First-principles data

Calculations on Ac1 Ge1 H1 Mg1 (P-6m2) with HSE06 hybrid DFT yield a calculated electronic band gap of 1.00 eV.

Calculations on CdZnGe2O6 (Pbca) with r2SCAN meta-GGA (remark: or more) yield a maximum eigenvalue of the hole effective-mass tensor of 50 m_0.

Calculations on WOCl4 (I4) with a switching path (energies and Berry phases in r²SCAN+D4) yield an intrinsic ferroelectric switching field E_sw of 7.7 MV/cm.

With HSE06 hybrid DFT, we obtain for the lead tin selenide PbSn2Se3 (Cmc21) a calculated electronic band gap of 0.85 eV.

With r²SCAN+rVV10, we obtain for CsSbF4 (Pmmn) a mass density of 3.64 g/cm³, an energy relative to competing phases of 95 meV atom⁻¹ and a cohesive energy of 3.88 eV atom⁻¹.

Calculations on Cu1 Ga1 Ge2 P4 (I-4) with HSE06 hybrid DFT yield a volume of 19.5 Å3/atom.

With HSE06+D3, we obtain for I4 K1 Sb1 (C2/m) a calculated electronic band gap of 2.02 eV.

Calculations on quartz-type BPO4 (P3121) (gap: G0W0) with the Bethe-Salpeter equation (on r²SCAN's bands, from G0W0's gap) yield a calculated excitation energy of the lowest bright exciton (using the G0W0 quasiparticle gap) of 10.75 eV.

Calculations on Cl2 Hg2 P1 (C2/m) with r²SCAN+rVV10 yield a mass density of 7.09 g/cm³ and a cohesive energy of 2.16 eV atom⁻¹.

With HSE06 hybrid DFT, we obtain for the gallium phosphide GaP a calculated electronic band gap of 2.26 eV. When GaP (F-43m) is measured, the band gap is 2.25 eV (zincblende, indirect).

Calculations on ordered ZnSe0.5S0.5 (P-4m2) with HSE06 hybrid DFT yield a calculated electronic band gap of 2.68 eV.

With HSE06 hybrid DFT, we obtain for B6 Ca1 Hg2 O12 (C2) a calculated electronic band gap of 5.11 eV.